SiO2/4H-SiC stack with (0001) and (000-1) interfaces, Si atom (bonded to 3 O at 1.60 to 1.65 Å and 1 Cl at 2.01 Å; bonded to the added Cl; 4.6 Å into the amorphous SiO2 from the interface at the Si face (0001) of 4H-SiC) at a Si dangling bond (backed by three O) with added Cl (charge 0; 5.0 Å into the amorphous SiO2 from the interface at the Si face (0001) of 4H-SiC) in a stack by r2SCAN ΔSCF on HSE06 geometries (remark: atoms' shifts narrowly missed their lab check; one small model of the interface; the frozen core made Si's shifts 12% too large in test molecules) => Si 2p core-level shift relative to the same atom in the defect-free structure 0.71 eV
structural model 3 of SiO2 on (001)-oriented Si, Si atom (bonded to 1 H at 1.51 Å and 3 Si at 2.35 Å; bonded to the added H; 5.0 Å into the Si from the interface) at a Si vacancy with added 3 H (charge -1; 3.3 Å into the Si from the interface) in a stack by PBEsol ΔSCF on HSE06 geometries (remark: atoms' shifts narrowly missed their lab check; one small model of the interface; the frozen core made Si's shifts 12% too large in test molecules) => Si 2p core-level shift relative to the same atom in the defect-free structure -0.50 eV, initial-state term of ΔEB(Si 2p) relative to the same atom in the defect-free model -0.57 eV, core-hole screening contribution to the Si 2p shift with respect to the same atom in the absence of the defect 0.07 eV